Simulation summary

With r²SCAN, we obtain for CuBa2TeO6 (space group I4/mmm) a hole mass (in the ab plane) of 2.1 m_e and a hole mass (along c) of 1.1 m_e.